We ran optB88-vdW//rev-vdW-DF2 on the elementary step HCOOH* → HCO* + OH* on the Ru(0001) surface precovered by cyclohexa-1,3-diene (1.9 per nm²) (1.59 nm² cell, chd: 1,3-cyclohexadiene) (remark: the same calculation in rev-vdW-DF2 missed its lab check on clean surfaces' barriers; any barrier to entering the layer is left out) and found that its transition-state energy relative to the gas-phase reactant is -0.63 eV.
We ran RPBE on r²SCAN geometries on Li on Si's site in Ni3Si (Pm-3m) (remark: not checked against measurements) and found that its Li impurity formation energy, referenced to bulk Li and bulk Si is 1.80 eV.
When the ligand transfer F* + SiCl4 → Cl* + SiFCl3, which hands Cl to a top Sc atom (originally bonded to 6 F) on ScF3(100) at its sixfold site (1.62 nm² cell) is calculated with r²SCAN+rVV10 (remark: not checked against measurements), the adsorption energy of the reactant in the initial state, negative when bound is -0.67 eV, the ΔE_rxn (separated reactants → separated products) is -0.50 eV, the E(adsorbed products) − E(separated reactants) is -1.16 eV and the product desorption energy is 0.66 eV.
When the reaction NbF5* → NbF4* + F* on Si-terminated NbSi2(10-12) precovered with 9.8 H per nm² (1.53 nm² cell) is calculated with RPBE//rev-vdW-DF2 (remark: it may split as it lands; the layer rearranges into a higher form than its reference, and a lower one may exist), the transition-state energy relative to the adsorbed reactant is 1.13 eV.
When the aqueous Si-Si bond oxidation reaction SiH(SiH3)2-SiH3 + H2O2 (cluster model of silicon) (no supplementary explicit waters, 1 mol·L⁻¹ etchant, one-step oxidation pathway) is calculated with ωB97M-V/C-PCM//B3LYP-D4 (remark: this method missed its lab check), the Gibbs energy change ΔG for forming the prereaction complex from the separated reactants at 25 °C is 31.2 kJ mol⁻¹, the ΔGTS relative to separated reactants, 2 Si-O bond formations, Si-Si scission and O-O scission, 25 °C is 169.1 kJ mol⁻¹ and the Gibbs free energy change from the separated reactants to the product complex at 25 °C is -463.6 kJ mol⁻¹.
When CH3CHOH adsorbed on Mo(110) precovered with 1.1 PhMe per nm² (A = 1.75 nm²) is calculated with optB88-vdW//rev-vdW-DF2 (remark: the same calculation in rev-vdW-DF2 missed its lab check on clean surfaces), the formation energy relative to CH4(g), H2O(g) and H2(g) is 1.03 eV.
We ran HSE06 hybrid DFT on the oxygen vacancy with an added fluorine atom near the interface of amorphous SiO2 deposited on β-Ga2O3(-201) (distance into β-Ga2O3 from interface 1: 1.0 Å) (remark: one site in one model; not checked against measurements) and found that its passivation reaction energy (negative if exothermic) exchanging atoms with F2 molecules (Fermi level at mid-gap of β-Ga2O3) is -4.09 eV and its passivation reaction energy (negative if exothermic) from HF, releasing 1/2 H2 (Fermi level at mid-gap of β-Ga2O3) is -1.19 eV.
When the bound Cl–vacancy pair, with the vacancy on the P site, in molybdenum phosphide (P-6m2) (6 Mo and 2 P around the chlorine atom) is calculated with r2SCAN meta-GGA (remark: rough, from a coarse k-mesh), the Ω_rel is 2.0 Å^3.
We ran PBEsol on HSE06 geometries on the vacancy-Ti pair (V_{O}–Ti_{Hf}) in o-hafnium oxide (Pca21) (charge -1, spin 1/2, on the O site with 4 Hf at a mean 2.18 Å, about C1 symmetry, nucleus: O with 2 Hf at 2.00 to 2.07 Å and 1 Ti at 2.13 Å, 2.13 Å from the atom with the most spin) (remark: the electron may be partly the host's own) and found that its isotropic hyperfine interaction with the oxygen-17 nucleus is -0.65 MHz, its anisotropic part b of the ¹⁷O hyperfine interaction (A∥ = a_iso + 2b) is -2.87 MHz, its oxygen-17 quadrupole coupling constant (QCC) is 1.63 MHz and its site spin magnetisation (Voronoi-cell integration) is 0.032 electrons.
We ran HSE06 hybrid DFT on a missing oxygen atom with 2 added fluorine atoms near the interface of o-Hf0.5Zr0.5O2(100) on a-SiO2 (1.9 angstroms inside the SiO2 (amorphous) from interface 1) (remark: one site in one model; the defect moves or rebonds away from this site; a nearby site is lower; a lower state of another sort isn't counted; not checked against measurements) and found that its binding energy (positive if bound) relative to 2 separate atoms of interstitial F 5.9 Å into the amorphous SiO2 (Fermi level at the VBM of orthorhombic Hf0.5Zr0.5O2) is 5.68 eV.
We ran HSE06 on r²SCAN geometries on a Ga atom (bonded to 5 O; 3.52 Å from the defect) at an O vacancy (charge 0; the missing O was bonded to 2 In and 2 Ga; nearest metals Ga at 1.6 Å, In at 2.1 Å, Ga at 2.2 Å, In at 2.4 Å and Ga at 3.4 Å) in In-Ga-O in the amorphous phase (In:Ga at. ratio 2:1) (remark: such values missed their lab check; a learned potential made the glass; the structure isn't a minimum in HSE06) and found that its ⁷¹Ga quadrupole coupling C_Q (eQV_zz/h) is -15.8 MHz.
We ran r²SCAN+rVV10 on rev-vdW-DF2 geometries on an ordered monolayer of the alcohol C10H5F17O (R-OH → RO* + ½ H2, R = 1H,1H,2H,2H-perfluorodecyl) on clean Ir(111) (remark: not checked against measurements; a thicker slab probably binds a little more strongly; a small difference, which magnifies errors) and found that its reaction energy per additional molecule as coverage goes from 2.24 to 2.62 nm⁻² (negative if favourable) is -1.0 eV and its reaction energy per additional molecule as coverage goes from 2.62 to 3.14 nm⁻² (negative if favourable) is -1.0 eV.
When a surface Ta atom (bonded to 5 O, and to N of the adsorbate; 3.7 Å below the adsorbate-free surface's top heavy atom) beside intact adsorbed SiMe3(NMe2) on amorphous Ta2O5 with 4.7 OH per nm² (coverage 0.79 per nm²) is calculated with r²SCAN+rVV10 (remark: one small patch, and a learned potential made the glass; the surface is metastable, as it has a lower form; at best metastable, as a reacted form is lower), the minimum Ta–O bond length is 1.88 Å, the max. Ta-O bond distance is 1.99 Å and the Ta(surface)-N(adsorbate) bond distance is 2.60 Å.
When Hf(HF)(NH)F3* on Hf/N-terminated HfN(100) is calculated with r²SCAN+rVV10//rev-vdW-DF2 (remark: the same calculation in rev-vdW-DF2 missed its lab check), the E_f (vs. Hf(s), HF(g), NH3(g), H2(g)) is -10.63 eV.
We ran B2GP-PLYP-D3(BJ)//ωB97X-D3(BJ) on gaseous Ni(Me-amd)2 (name: bis(N,N'-dimethylacetamidinato)nickel) (remark: not checked against measurements) and found that its EA (adiabatic) is 0.63 eV and its E(neutral) − E(anion) at the anion's equilibrium geometry is 1.38 eV.
When the O-Y pair (O_{i}–Y_{Al}) in α-alumina (R-3c) (charge +1, spin 1/2, about C1 symmetry, nucleus: O with 1 O at 1.32 Å, 1 Al at 1.79 Å and 1 Y at 2.45 Å, part of the defect and with the most spin) is calculated with HSE06 hybrid DFT, the smallest-magnitude principal value of the ¹⁷O hyperfine tensor is 53.1 MHz, the ¹⁷O A-tensor eigenvalue of intermediate magnitude is 54.3 MHz, the largest-magnitude principal value of the ¹⁷O hyperfine tensor is -226 MHz and the core correction A1c to the ¹⁷O Fermi-contact hyperfine coupling is 77.3 MHz.